Simulation summary

crystal  space group  system  method  remark  result
CuInTe2  I-42d  Al substituting for In, 1 in 8  PBEsol  -  substitution energy -0.2 eV
Ba₂SrCl₆  Immm  (100) facet, slab thickness = 10.1 Å  HSE06  -  mean distance to the nearest neighbour 2.999 Å; distance between the film's outermost nuclei 7.785 Å; shortest distance between two atoms 2.896 Å
AuAg₂S₂  I4/mmm  -  PBEsol  without LO-TO splitting  highest zone-center phonon 324 cm-1
LaAuSi  Cmcm  -  PBEsol  -  volume 23 Å³/atom
ordered In₀.₈Ga₀.₂As  I4̄  (100) facet, slab thickness = 9.5 Å  r2SCAN  -  ionization potential 4.8 eV
magnesium germanium phosphide  I4̄2d  Bi_Mg, 1 in every 10 substituted  HSE06  doubtful: it includes the strain energy of another functional's geometry  substitution energy 3.5 eV
HgZn4S2Te3  Cm  -  PBEsol  -  volume 25 Å³/atom
BaMgPdZn  R3m  -  HSE06  -  density of states within about 0.4 eV of the Fermi level 0.472 states/eV per atom
Na3AlAs2  Ibam  neutral Al vacancy, 48-atom cell  HSE06+SOC  doubtful  theoretical widest gap near the Fermi level 0.442 eV
Al₂TeSSe  Cc  -  WC  -  formation energy -0.8 eV/atom
Cs₂NbSeCl₅  I4mm  -  GAM  -  volume 34 Å³/atom
barium disilicide  C2/m  (010) facet, slab thickness = 6.3 Å  HSE06  doubtful: it includes the strain energy of another functional's geometry  surface energy 0.5 J/m2